First-principles data

cubic ZrScAl6 [Fm-3m] was studied in LDA (remark: doubtful: it includes the strain energy of another functional's geometry), where its ΔE_mix vs. Pm-3m ScAl3 and Pm-3m ZrAl3 equals -8.93 meV per atom.